DFT results

| Crystal | Symmetry | Theory | Remark | Result |
|---|---|---|---|---|
| MgNb2O4 | P-31m | r²SCAN | - | calculated band gap E_g 1.65 eV |
| SrLa2CoO6 | P21 | r2SCAN+U | the magnetic order is undecided | largest site-resolved magnetic moment 2.98 μB; magnetization 0.00 T; energy change from FM to the most stable non-FM ordering 0.0 meV per magnetic atom |
| Al2SnSi2 | Amm2 | r²SCAN | - | heat of formation 0.07 eV atom⁻¹ |
| MoMnGa8 | Pm-3m | r²SCAN | - | elastic shear modulus 70 GPa; E-modulus 169 GPa |